At the r²SCAN level, ScMnZn17 in R3m shows a magnetisation of 0.17 T and a spin polarisation at Fermi level of -8 %. At the r²SCAN level, MgHf2Ni9 in P4/mmm shows a magnetisation of 0.099 T and a spin polarisation at Fermi level of -71 %.